We ran r2SCAN on cubic W3Fe3N in Fd-3m, cubic and found that its magnetisation is 1.09 T and its spin polarisation at Fermi level is 1 %. Measurements on it find a saturation moment per atom of 0.326 μB (eta-6 carbide type, polycrystal, 5 K, SQUID magnetometry).

We ran r2SCAN on tetragonal TiNi8 in I4/mmm, tetragonal and found that its bulk modulus is 214 GPa.

We ran HSE06 on monoclinic Sr5C4S in Cm, monoclinic and found that its calculated band gap is 0.00 eV.

When rhombohedral Sr3CaCoO6 in R-3c, rhombohedral is calculated with HSE06, the calculated band gap is 3.03 eV.